At the DFT-PBEsol level, a neutral Ge vacancy in V7Ge (I4/mmm) (32-atom cell) shows a density of states within about 0.4 eV of the Fermi level of 1.320 states/eV per atom. At the TM level, hexagonal intermetallic HfRhSn (#190) shows a density of states within about 0.4 eV of the Fermi level of 0.368 states/eV per atom. According to hybrid DFT (HSE06), a neutral Ni monovacancy (site 1 of 4) in rhombohedral intermetallic Ca3Ni8In (#160) (36-atom cell) has a density of states within about 0.4 eV of the Fermi level of 0.501 states/eV per atom. According to hybrid DFT (HSE06), a neutral Ca monovacancy in tetragonal calcium gold antimonide (Ca4Au3Sb) (#139) (32-atom cell) has a density of states within about 0.4 eV of the Fermi level of 0.318 states/eV per atom. At the r²SCAN+SOC level, a substitutional Ta impurity at the Bi site in tetragonal yttrium bismuth oxide (Y2BiO2) (#139) (1 in 5) shows a density of states within about 0.4 eV of the Fermi level of 0.341 states/eV per atom. According to DFT (r2SCAN), a neutral Hf monovacancy (next to 2 Al and 8 Ge) in monoclinic hafnium aluminum germanide (Hf4AlGe7) (#5) (48-atom cell) has a density of states within about 0.4 eV of the Fermi level of 0.258 states/eV per atom. According to DFT-PBEsol, monoclinic Nb3PS6 (#11) has a density of states within about 0.4 eV of the Fermi level of 0.419 states/eV per atom. According to DFT (r2SCAN), monoclinic intermetallic Co3PdNi6 (#11) has a density of states within about 0.4 eV of the Fermi level of 0.972 states/eV per atom, a spin polarisation near the Fermi level of -71.01 % and a largest spin moment on one atom of 2.027 μB. At the r²SCAN+D3(BJ)-ATM level, a neutral Ru monovacancy in cubic strontium titanium ruthenium oxide (Sr2TiRuO6) (#225) (40-atom cell) shows a density of states within about 0.4 eV of the Fermi level of 0.180 states/eV per atom, a spin polarisation near the Fermi level of 65.80 %, a net spin moment of the cell of 7.957 μB and a largest spin moment on one atom of 1.646 μB. According to DFT-PBEsol, monoclinic intermetallic Nb5Mo (#12) has a density of states within about 0.4 eV of the Fermi level of 1.186 states/eV per atom. According to HISS, a neutral Se monovacancy in a sheet of AgSeO3 (20-atom cell) has a density of states within about 0.4 eV of the Fermi level of 0.022 states/eV per atom. At the DFT-PBEsol level, a neutral Ru-on-Cu antisite (site 2 of 4) in RuNiCu4Al6 (P4mm) (48-atom cell) shows a density of states within about 0.4 eV of the Fermi level of 0.263 states/eV per atom. According to DFT-PBEsol, Y3AgGa12 (P4/mmm) has a density of states within about 0.4 eV of the Fermi level of 0.337 states/eV per atom. At the DFT (LDA) level, tetragonal intermetallic CaZrCu2 (#123) shows a density of states within about 0.4 eV of the Fermi level of 0.815 states/eV per atom. According to r²SCAN+SOC, hexagonal titanium aluminum carbide (Ti4AlC3) (#194) has a density of states within about 0.4 eV of the Fermi level of 0.266 states/eV per atom. At the r²SCAN+rVV10 level, neutral antisite Al on the Ti sublattice (site 1 of 2) in rhombohedral aluminum titanium carbide (Al4Ti3C6) (#166) (52-atom cell) shows a density of states within about 0.4 eV of the Fermi level of 0.167 states/eV per atom. At the DFT (r2SCAN) level, neutral antisite Nb on the Ge sublattice in cubic niobium platinum germanide (Nb6PtGe) (#200) (32-atom cell) shows a density of states within about 0.4 eV of the Fermi level of 1.027 states/eV per atom. At the hybrid DFT (HSE06) level, a substitutional Lu impurity at the Y site (next to 2 Al, 10 Y and 1 Zn) in triclinic intermetallic Y8ZnAl2 (#2) (1 in 24) shows a density of states within about 0.4 eV of the Fermi level of 0.766 states/eV per atom. According to DFT (r2SCAN), a neutral Sn vacancy in CrSnO2 (R-3m) (28-atom cell) has a density of states within about 0.4 eV of the Fermi level of 0.154 states/eV per atom, a spin polarisation near the Fermi level of 39.28 %, a net spin moment of the cell of 20.88 μB and a largest spin moment on one atom of 2.628 μB. According to hybrid DFT (HSE06), LiCu2Ag2Zn4 (Immm) has a density of states within about 0.4 eV of the Fermi level of 0.225 states/eV per atom and an energy of mixing from LiAg4Zn4 and LiCu4Zn4 in the I4/mmm structure of 20.41 meV/atom. At the HSEsol+SOC level, monoclinic cobalt nickel silicide (Co5Ni3Si4) (#6) shows a density of states within about 0.4 eV of the Fermi level of 0.378 states/eV per atom. At the hybrid DFT (HSE06) level, tetragonal intermetallic HfFeAl5 (#123) shows a density of states within about 0.4 eV of the Fermi level of 0.293 states/eV per atom. According to hybrid DFT (HSE06), tetragonal intermetallic Ti4Ru2NiAl9 (#99) has a density of states within about 0.4 eV of the Fermi level of 0.489 states/eV per atom. At the DFT (r2SCAN) level, hexagonal magnesium tantalum boride (MgTa3B8) (#191) shows a density of states within about 0.4 eV of the Fermi level of 0.225 states/eV per atom.